At the scalar-relativistic r²SCAN level, an isolated pair of neutral Li and Sc atoms (lowest electronic state found, classical scattering by the repulsive part of the potential, Li striking Sc at rest, by laboratory energy) (remark: not checked against measurements) shows a −(1/N)(dE/dx)_n at E = 115 eV of 44.3 eV Å², a −(1/N)(dE/dx)_n at E = 346 eV of 60.9 eV Å², a −(1/N)(dE/dx)_n at E = 1154 eV of 78.0 eV Å² and a −(1/N)(dE/dx)_n at E = 3463 eV of 80.1 eV Å². According to scalar-relativistic r²SCAN, an isolated Li⁰–As⁰ atom pair (Li → As (at rest), vs. E_lab, classical scattering on the repulsive part of V(r), lowest state found) (remark: not checked against measurements) has a −(1/N)(dE/dx)_n at E = 109 eV of 28.7 eV Å², a −(1/N)(dE/dx)_n at E = 328 eV of 44.3 eV Å², a −(1/N)(dE/dx)_n at E = 1093 eV of 58.5 eV Å² and a −(1/N)(dE/dx)_n at E = 3278 eV of 66.2 eV Å². According to scalar-relativistic r²SCAN, an isolated pair of neutral Y and Sb atoms (lowest electronic state found, classical scattering by the repulsive part of the potential, Y striking Sb at rest, by laboratory energy) (remark: not checked against measurements) has a −(1/N)(dE/dx)_n at E = 173 eV of 467 eV Å², a −(1/N)(dE/dx)_n at E = 519 eV of 861 eV Å², a −(1/N)(dE/dx)_n at E = 1730 eV of 1580 eV Å² and a −(1/N)(dE/dx)_n at E = 5191 eV of 2510 eV Å². At the scalar-relativistic r²SCAN level, an isolated pair of neutral Te and Ba atoms (lowest electronic state found, classical scattering by the repulsive part of the potential, Te striking Ba at rest, by laboratory energy) (remark: not checked against measurements) shows a −(1/N)(dE/dx)_n at E = 193 eV of 628 eV Å², a −(1/N)(dE/dx)_n at E = 579 eV of 1150 eV Å², a −(1/N)(dE/dx)_n at E = 1929 eV of 2100 eV Å² and a −(1/N)(dE/dx)_n at E = 5788 eV of 3310 eV Å². At the scalar-relativistic r²SCAN level, an isolated pair of neutral Cr and Xe atoms (lowest electronic state found, classical scattering by the repulsive part of the potential, Xe striking Cr at rest, by laboratory energy) (remark: not checked against measurements) shows a −(1/N)(dE/dx)_n at E = 353 eV of 684 eV Å², a −(1/N)(dE/dx)_n at E = 1058 eV of 1250 eV Å², a −(1/N)(dE/dx)_n at E = 3525 eV of 2150 eV Å² and a −(1/N)(dE/dx)_n at E = 10575 eV of 3360 eV Å². According to scalar-relativistic r²SCAN, an isolated As⁰–Se⁰ atom pair (As → Se (at rest), vs. E_lab, classical scattering on the repulsive part of V(r), lowest state found) (remark: not checked against measurements) has a −(1/N)(dE/dx)_n at E = 195 eV of 395 eV Å², a −(1/N)(dE/dx)_n at E = 585 eV of 730 eV Å², a −(1/N)(dE/dx)_n at E = 1949 eV of 1350 eV Å² and a −(1/N)(dE/dx)_n at E = 5846 eV of 2110 eV Å². At the scalar-relativistic r²SCAN level, an isolated Kr⁰–Ir⁰ atom pair (Ir → Kr (at rest), vs. E_lab, classical scattering on the repulsive part of V(r), lowest state found) (remark: not checked against measurements) shows a −(1/N)(dE/dx)_n at E = 329 eV of 690 eV Å², a −(1/N)(dE/dx)_n at E = 988 eV of 1360 eV Å², a −(1/N)(dE/dx)_n at E = 3294 eV of 2580 eV Å² and a −(1/N)(dE/dx)_n at E = 9881 eV of 4270 eV Å². According to scalar-relativistic r²SCAN, an isolated Si⁰–Cl⁰ atom pair (Si → Cl (at rest), vs. E_lab, classical scattering on the repulsive part of V(r), lowest state found) (remark: not checked against measurements) has a −(1/N)(dE/dx)_n at E = 179 eV of 279 eV Å², a −(1/N)(dE/dx)_n at E = 538 eV of 444 eV Å², a −(1/N)(dE/dx)_n at E = 1792 eV of 658 eV Å² and a −(1/N)(dE/dx)_n at E = 5377 eV of 822 eV Å². At the scalar-relativistic r²SCAN level, an isolated Ca⁰–Ta⁰ atom pair (Ta → Ca (at rest), vs. E_lab, classical scattering on the repulsive part of V(r), lowest state found) (remark: not checked against measurements) shows a −(1/N)(dE/dx)_n at E = 551 eV of 692 eV Å², a −(1/N)(dE/dx)_n at E = 1654 eV of 1290 eV Å², a −(1/N)(dE/dx)_n at E = 5515 eV of 2360 eV Å² and a −(1/N)(dE/dx)_n at E = 16545 eV of 3700 eV Å². At the scalar-relativistic r²SCAN level, an isolated pair of neutral Mg and Tl atoms (lowest electronic state found, classical scattering by the repulsive part of the potential, Mg striking Tl at rest, by laboratory energy) (remark: not checked against measurements) shows a −(1/N)(dE/dx)_n at E = 112 eV of 86.5 eV Å², a −(1/N)(dE/dx)_n at E = 336 eV of 158 eV Å², a −(1/N)(dE/dx)_n at E = 1119 eV of 268 eV Å² and a −(1/N)(dE/dx)_n at E = 3357 eV of 402 eV Å². According to scalar-relativistic r²SCAN, an isolated pair of neutral O and Xe atoms (lowest electronic state found, classical scattering by the repulsive part of the potential, O striking Xe at rest, by laboratory energy) (remark: not checked against measurements) has a −(1/N)(dE/dx)_n at E = 112 eV of 69.3 eV Å², a −(1/N)(dE/dx)_n at E = 337 eV of 126 eV Å², a −(1/N)(dE/dx)_n at E = 1122 eV of 202 eV Å² and a −(1/N)(dE/dx)_n at E = 3366 eV of 277 eV Å². According to scalar-relativistic r²SCAN, an isolated Ne⁰–Os⁰ atom pair (Os → Ne (at rest), vs. E_lab, classical scattering on the repulsive part of V(r), lowest state found) (remark: not checked against measurements) has a −(1/N)(dE/dx)_n at E = 1043 eV of 603 eV Å², a −(1/N)(dE/dx)_n at E = 3128 eV of 1090 eV Å², a −(1/N)(dE/dx)_n at E = 10427 eV of 1900 eV Å² and a −(1/N)(dE/dx)_n at E = 31280 eV of 2850 eV Å².